Calculated properties

r²SCAN+rVV10 gives monolayer phosphorene in contact with Ti (0001) (remark: the sheet didn't stay whole) a unrelaxed work of separation of 5.610 J/m², a spacing of 1.742 Å, a work function of the contact of 4.571 eV and a change of vacuum level on adding the sheet of -0.116 eV.